Computed values

layered hexagonal phase of GaN containing lithium at 4.17% and hafnium at 8.33% of the cation sites, constrained to stay flat, stress-free, Ga₄₂Hf₄Li₂N₄₈ SQS supercell, one configuration | HSE06 on r2SCAN+rVV10 geometries (remark: not checked against measurements) | relative energy with respect to the wurtzite phase 368.8 meV per formula unit
a-InZnO (In:Zn = 1:1), In atom (bonded to 5 O; 3.02 Å from the defect) at interstitial H (charge -1; as a hydroxyl; nearest metals Zn at 2.3 Å, In at 2.5 Å, Zn at 2.5 Å, Zn at 2.7 Å and In at 3.0 Å) | r2SCAN (remark: such values missed their lab check, which had only other elements; a learned potential made the glass; it may ionize in a larger cell; metals trap two of the electrons, and in HSE06 such forms are almost never as stable as charge +1; includes a lasting rearrangement of the glass; the sign means little, as η is near 1) | C_Q(¹¹⁵In) 255 MHz | asymmetry parameter η of the electric field gradient tensor 1
gaseous BO(OH), name: hydroxooxoboron | binary-encounter-Bethe (BEB) theory on Hartree-Fock orbitals with an ωB97M-V threshold (remark: this method missed its lab check) | total electron-impact ionization cross section at the peak 4.47 Å²
O vacancy in the near-interface region of amorphous HfO₂ on a single WSe₂ layer, z = 4.6 Å into a-HfO₂ (z = 0 at interface 1), bonding neighbors: 4 Hf | HSE06+D3(BJ) (remark: one site in one model) | net spin polarization N↑ − N↓ in charge state +2 0.00 μ_B | minimum Hf–Hf distance across the vacancy (q = +2) 3.31 Å
amorphous phase of In-Ga-Zn-O with 3:2:1 cation stoichiometry, O atom (bonded to 2 Ga and 1 Zn; to 1 In, 2 Ga and 1 Zn without the defect; 1.68 Å from the defect) at interstitial H (charge +1; as a hydroxyl; nearest metals Ga at 2.4 Å, Ga at 2.6 Å, Ga at 2.6 Å, In at 2.6 Å and In at 2.9 Å) | HSE06 on r2SCAN geometries (remark: such values missed their lab check; a learned potential made the glass; the sign means little, as η is near 1) | nuclear quadrupole coupling constant C_Q of ¹⁷O -3.65 MHz
α-cristobalite SiO₂(101) with a single-silanol surface concentration of 4.9 × 10¹⁴ cm⁻², reaction B-O-H* + TiCl4 → B-O-TiCl3* + HCl (next cycle's ligand exchange; following O-H* + BCl3 → O-BCl2* + HCl and then O-BCl2* + H2O → O-BCl(OH)* + HCl and then O-BCl(OH)* + H2O → O-B(OH)2* + HCl; the grafted B is bonded to one O of the surface), simulation cell of area 1.63 nm² | transition-state theory on RPBE//r2SCAN+rVV10 (remark: r2SCAN+rVV10 missed its lab check on barriers) | lg(r/s⁻¹) per vacant site for reaction from the gas phase at 100 °C and 1 Torr -16.7 | lg(r/s⁻¹) per vacant site for reaction from the gas phase at 200 °C and 1 Torr -13.0 | lg(r/s⁻¹) per vacant site for reaction from the gas phase at 300 °C and 1 Torr -10.6 | lg(r/s⁻¹) per vacant site for reaction from the gas phase at 400 °C and 1 Torr -8.9
NF3 adsorbed on Si(111), with one Cl on each top Si atom, coverage 0.87 per nm², intact | r2SCAN+rVV10 | closest-contact distance between adsorbate F and surface Cl atoms not bonded to each other 3.36 Å | largest change in d(F–N) from the free to the adsorbed molecule 0.001 Å
solid Zr(C11H23N2)(C5Me5)Cl2 (C11H23N2 has SMILES CCN=C([N-]C(C)(C)C)C(C)(C)C), molecular crystal, P21/c, Z = 8 (primitive cell), ordered model of the disordered structure | r2SCAN+rVV10//rev-vdW-DF2 (remark: the same calculation in rev-vdW-DF2 missed its lab check on differences between like compounds) | electronic sublimation energy (no vibrational corrections) 152.2 kJ/mol | Δ_subH at 298 K (approximated by static Δ_subE − 2RT) 147.3 kJ/mol
gas-phase protolysis Co(acac)2 + CH3CH(CH3)OH → Co(CH3CH(CH3)O)(acac) + Hacac, Hacac: acetylacetone (enol), acac: acetylacetonate | ωB97X-D3(BJ) | d(Co–O) of the new bond in the first product 1.78 Å | MBO(Co–O) for the new bond in the first product 0.93 | Hirshfeld charge q(Co) in the first product 0.45 e | H-O bond length in the second product (bond formed by the reaction) 1.01 Å | MBO of the newly formed H–O bond in product 2 0.86
amorphous In-Ga-Zn oxide (In:Ga:Zn = 3:1:1), Zn atom (bonded to 4 O; 2.96 Å from the defect) at interstitial H (charge -1; as H on metal; nearest metals Ga at 1.8 Å, In at 1.9 Å, Zn at 3.0 Å, In at 3.4 Å and In at 3.4 Å) | r2SCAN (remark: not checked against measurements; a learned potential made the glass; usually not the lowest form at this charge; without the cell's charged background, about 0.2 eV higher per unit of positive charge; with the core hole its sign may differ) | Zn 1s XPS binding energy shift (initial-state approximation) referenced to the mean of all Zn sites in the defect-free film 0.24 eV | defect-induced initial-state shift in the Zn 1s binding energy of the same atom 0.10 eV
adsorbate-free Mo(110), band of the rock of CH2 bonded to C and three Mo (one mode per cell) at the reacting site before the step Et* + H* → C2H6 (earlier: C2H6 dissociates at a bond to H), simulation cell of 1.1 nm² | PBEsol (remark: not checked against measurements) | absolute IR intensity A per cell (E-field perpendicular to the surface) 0.0 km/mol
m-hafnium dioxide, substitutional sulfur impurity at the oxygen site, defect charge +2, O site with CN = 3, C1 point symmetry | r2SCAN | d(S–O) at the defect 1.713 Å | net μ_spin 0 μ_B
AlH2(MeCp) adsorbed on Al-terminated D023-ZrAl3(110) | detailed balance with unit sticking on rev-vdW-DF2 (remark: this method missed its lab check on binding energies) | log10(k_des/s⁻¹) at 200 °C -8.3 | log10(k_des/s⁻¹) at 300 °C -3.6 | log10(k_des/s⁻¹) at 400 °C -0.3
2H-MoS2 (P63/mmc), C on S's site next to a vacancy of S, 2H polytype, at the measured lattice, charge 0, C3v symmetry, local vibrational mode: the highest of 2, 2-fold degenerate | r2SCAN | wave number within the harmonic approximation 739 cm-1 | ω_harm (reduced displacement set for functional comparison) 741 cm-1 | vibrational frequency in the harmonic approximation with the defect's C labelled as ¹³C rather than ¹²C 712 cm-1
Ir(C₂H₄)₂(C5H7O2) on CH₃-precovered Ir(111) (6.2 CH₃ per nm²), 1.61 nm² cell, acac: acetylacetonate | rev-vdW-DF2 (remark: this method missed its lab check on clean surfaces; it may split as it lands; it binds differently on the clean surface) | adsorption energy penalty vs. the clean surface (positive = weaker binding) 1.76 eV
α-Al₂O₃(0001) (hydroxylated, bridging OH: 15.3 nm⁻²), band of the symmetric C-H stretch of CH3 bonded to Si (3 modes per cell) at the reacting site before the step O-SiMe3* + Al2Me6 → O-Al2Me5* + SiMe4 (earlier: SiMe3(NMe2) binds at O-H and loses NMe2 as HNMe2), simulation cell of 1.4 nm² | PBEsol (remark: not checked against measurements) | absolute IR intensity A per cell (E-field perpendicular to the surface) 1.8 km/mol